Simulation summary

* Si2H6(ads) → SiH3SiH2(ads) + H(ads) on Mo3Si(110) (Si termination, Br precoverage 7.4 nm⁻²), 1.35 nm² cell: r2SCAN+rVV10//rev-vdW-DF2 (remark: the same calculation in rev-vdW-DF2 missed its lab check on clean surfaces' barriers; the layer rearranges into a higher form than its reference, and a lower one may exist; an adsorbed state may be short-lived) transition-state energy relative to the separately adsorbed products 0.76 eV
* decomposition of N2O* into N2* and O* over Rh(111) with MeCp preadsorbed at 1.9 × 10¹⁴ cm⁻², 1.57 nm² cell: RPBE//rev-vdW-DF2 (remark: the top lies below the separated reactants or products) transition-state energy relative to the separately adsorbed products 2.45 eV, E_TS relative to the gas-phase reactant 0.11 eV
* surface reaction SiH2I2* → SiH2I* + I* on CoSi (100), Co/Si-terminated, carrying 1.9 Cp per nm² beforehand, 1.56 nm² cell: optB88-vdW//rev-vdW-DF2 (remark: the same calculation in rev-vdW-DF2 missed its lab check on clean surfaces' barriers; the barrier may be too high, as the path starts above the reactants' lowest state) transition-state energy relative to the separately adsorbed products 1.01 eV, E_TS relative to the gas-phase reactant -1.84 eV
* SiH3CH3(a) → CH3(a) + SiH3(a) on Si-terminated NbSi2(10-12) with 7.8 adsorbed CH3O per nm², 1.53 nm² cell: RPBE//rev-vdW-DF2 (remark: the surface itself rearranges; the layer rearranges into a higher form than its reference, and a lower one may exist; only an estimate, as no saddle converged) transition-state energy relative to the separately adsorbed products 1.62 eV, E_TS relative to the gas-phase reactant 3.67 eV
* reaction SiH2Cl2* → SiHCl2* + H* on Si-terminated tetragonal WSi2(112) precovered with 4.8 CH3 per nm², 1.24 nm² cell: optB88-vdW//rev-vdW-DF2 (remark: the same calculation in rev-vdW-DF2 missed its lab check on clean surfaces' barriers; the surface itself rearranges; the layer rearranges into a higher form than its reference, and a lower one may exist; the saddle is mainly another motion than the bond's breaking) transition-state energy relative to the separately adsorbed products 1.23 eV
* the reaction SiHCl3* → SiHCl2* + Cl* on Si-terminated PtSi(011) (axes b < a < c) precovered with 15.8 Si per nm², 1.58 nm² cell: r2SCAN+rVV10//rev-vdW-DF2 (remark: the same calculation in rev-vdW-DF2 missed its lab check on clean surfaces' barriers; the surface itself rearranges; the layer rearranges into a lower form than its reference; the layer rearranges into a higher form than its reference, and a lower one may exist; the search may have missed a lower arrangement of the layer; the saddle is mainly another motion than the bond's breaking) transition-state energy relative to the separately adsorbed products 1.54 eV
* decomposition of *CHC to *CH and *C on N-modified Ir(111) (N adatom coverage 5.8 nm⁻²), 1.03 nm² cell: rev-vdW-DF2 (remark: this method missed its lab check on clean surfaces' barriers) transition-state energy relative to the separately adsorbed products 1.27 eV
* SiHCl3* → SiHCl2* + Cl* on δ-Ni2Si(100) (axes b < a < c), Ni termination, 22.9 Ni per nm² precoverage, 1.05 nm² cell: RPBE//rev-vdW-DF2 (remark: the saddle is mainly another motion than the bond's breaking) transition-state energy relative to the separately adsorbed products 2.33 eV, E_TS relative to the gas-phase reactant 0.40 eV
* surface step HCOOH* + Cl* → HCOO* + HCl* on an Mo(321) slab carrying 7.2 preadsorbed Cl atoms per nm², 1.11 nm² cell: r2SCAN+rVV10//rev-vdW-DF2 (remark: the same calculation in rev-vdW-DF2 missed its lab check on clean surfaces' barriers; the barrier may be too high, as the path starts above the reactants' lowest state; the layer rearranges into a higher form than its reference, and a lower one may exist) transition-state energy relative to the separately adsorbed products 0.54 eV
* reaction CH4* → CH3* + H* on Si-terminated IrSi(011) (axes b < a < c) precovered with 8.9 CH3 per nm², 1.57 nm² cell: optB88-vdW//rev-vdW-DF2 (remark: the same calculation in rev-vdW-DF2 missed its lab check on clean surfaces' barriers; the layer has a lower arrangement that the search missed; counts from the reactant's rearranged layer; the top may be too high, as its layer is in a higher form than the reactant's) transition-state energy relative to the separately adsorbed products 1.37 eV, E_TS relative to the gas-phase reactant 1.84 eV, transition-state energy relative to that on the clean surface, both referenced to the gas phase 0.81 eV
* HCHO* → HCO* + H* on Ru(0001) precovered with 5.9 CH3/nm², 1.02 nm² cell: rev-vdW-DF2 (remark: this method missed its lab check on clean surfaces' barriers; an adsorbed state may be short-lived) transition-state energy relative to the separately adsorbed products 0.66 eV
* reaction Si3H8* → SiH3SiH2* + SiH3* on Si-terminated tetragonal MoSi2(112) precovered with 2.4 (CH3)3CN per nm², 1.65 nm² cell: RPBE//rev-vdW-DF2 (remark: the barrier may be too high, as the path starts above the reactants' lowest state; the layer rearranges into a higher form than its reference, and a lower one may exist; only an estimate, as no saddle converged) transition-state energy relative to the separately adsorbed products 1.80 eV, E_TS relative to the gas-phase reactant 2.50 eV
* the reaction CoCl2* → CoCl* + Cl* on Si-terminated CoSi2(111) precovered with 6.3 I per nm², 1.12 nm² cell: RPBE//rev-vdW-DF2 (remark: the layer has a lower arrangement that the search missed; the saddle has no imaginary mode on a rigid slab; counts from the reactant's rearranged layer; the top may be too high, as its layer is in a higher form than the reactant's) transition-state energy relative to the separately adsorbed products 1.45 eV, E_TS relative to the gas-phase reactant 0.06 eV, transition-state energy relative to that on the clean surface, both referenced to the gas phase 2.12 eV